1. α-cristobalite SiO2(101) surface with 4.9 single silanol groups per nm², band of the umbrella of CH3 bonded to O (3 modes per cell) at the reacting site before the step O-Hf(OMe)3* + H2S → O-Hf(OMe)2(SH)* + MeOH (earlier: Hf(OMe)4 monomer binds at O-H and loses OMe as MeOH), 1.6 nm² cell: DFT-PBEsol (remark: such values missed their lab check in r2SCAN+rVV10) intensity-weighted mean harmonic frequency 1407 1/cm